gas-phase reaction SnCl3(SH) → SnCl3 + SH
functional: PBE0-D3(BJ)
length of the Sn-S bond to the dissociating ligand before dissociation: 2.366 angstrom
Σ(Wiberg-Mayer bond orders) to the leaving ligand: 0.94
relaxed force constant of the dissociating bond: 213 N/m
Bader charge of the leaving ligand in the reactant: -0.34 e
electronic dissociation energy with fragments kept at their geometries in the reactant: 284 kJ mol⁻¹